First-principles data

## pristine Ru(0001) against a methylated amorphous SiO₂ model of SiOCH bearing 2.8 Si-CH₃ and 1.4 OH groups per nm², initial uptake of RuO4 after the inhibitor trimethoxy(propyl)silane (100 Pa; a layer with a one-molecule gap in each cell wherever it stays), at 10 Pa precursor
transition-state theory on r2SCAN+rVV10 (no better than guessing on published processes) results
remark: this method missed its lab check on sticking probabilities; first steps on ideal surfaces, not a film's selectivity; one patch of a glass that a learned potential made; the slab may have a lower form; this approach missed its lab check on selectivity; uptake on Ru(0001) may be too high; uptake on SiOCH may be too low
log10 of the Ru(0001)/SiOCH uptake rate ratio at 150 °C: 13.2
log10 of the Ru(0001)/SiOCH uptake rate ratio at 250 °C: 11.5
log10 of the Ru(0001)/SiOCH uptake rate ratio at 350 °C: 10.2